Simulation summary

According to optB88-vdW//rev-vdW-DF2, the reaction Mo(N(CH3)2)* + O* → Mo(CH3NCH2)* + OH* on Mo(110) (remark: the same calculation in rev-vdW-DF2 missed its lab check) has an activation energy relative to the separately adsorbed reactants of 1.61 eV.